Simulation summary

- CdBeGe2N4 in I-4: r2SCAN E_form -0.3 eV/atom
- Ba₂ZnSe₃ in Pnma: r2SCAN E_form -1.9 eV/atom
- TiF in R-3m: r²SCAN+rVV10 E_form -2.5 eV/atom
- LiFe6Ge6 in P6/mmm: r2SCAN E_form -0.1 eV/atom